{"compound": "intermetallic AgAu", "space_group": "Pmma, orthorhombic", "system": "1:1 superlattice", "method": "LDA", "bulk modulus [GPa]": 154}
{"compound": "intermetallic Y4CdPdAg2", "space_group": "P4/mmm, tetragonal", "system": "1:1 superlattice", "method": "PET-OMAD-S (machine-learned potential)", "bulk modulus [GPa]": 73}
{"compound": "HfVTe4", "space_group": "P-3m1", "system": "2 + 2 superlattice", "method": "rVV10", "bulk modulus [GPa]": 34}
{"compound": "intermetallic Hf2CuPd", "space_group": "P21/m, monoclinic", "system": "2:2 superlattice", "method": "PET-OMAD-S (machine-learned potential)", "bulk modulus [GPa]": 134}
{"compound": "β-magnesium silicide", "method": "PET-OMat-S (machine-learned potential)", "bulk modulus [GPa]": 61, "expt.": "bulk modulus = 55 GPa"}
{"compound": "zirconium titanium silicide ZrTiSi", "space_group": "P4/nmm, tetragonal", "system": "1:1 superlattice", "method": "r²SCAN", "bulk modulus [GPa]": 117}
{"compound": "intermetallic MgZrCo4", "space_group": "F-43m, cubic", "method": "rVV10", "bulk modulus [GPa]": 150}
{"compound": "Sc4Co3Ga", "space_group": "P4/mmm", "method": "MACE-MPA-0 (machine-learned potential)", "bulk modulus [GPa]": 101}
{"compound": "palladium sulfide Pd2S", "space_group": "P63/mmc, hexagonal", "method": "PET-MAD-S 1.6 (machine-learned potential)", "bulk modulus [GPa]": 145}
{"compound": "NiPtAu2Ag4", "space_group": "Pc", "system": "2 + 2 superlattice", "method": "EAM (force field)", "bulk modulus [GPa]": 128}
{"compound": "AgCuY2Sr2SeSTe4", "space_group": "Cm, monoclinic", "system": "2:2 superlattice", "method": "MACE-MPA-0 (machine-learned potential)", "bulk modulus [GPa]": 39}
{"compound": "intermetallic CrFeIr2", "space_group": "Pmm2, orthorhombic", "system": "1:1 superlattice", "method": "SevenNet-0 (machine-learned potential)", "bulk modulus [GPa]": 305}